DFT results

formula  system  theory  remark  portion of the band attributable to the stated motion [%]
amorphous SiO2 with a surface OH density of 4.1 nm⁻²  band of the bend of OH bonded to Si (the lower in wavenumber of 2 such; 2 modes per cell) at the reacting site after the step O-H* + SiMe3(OMe) → O-SiMe2(OMe)* + CH4, computational cell 1.5 nm² in area  r2SCAN+rVV10  one small patch, and a learned potential made the glass; the product may have lower forms  52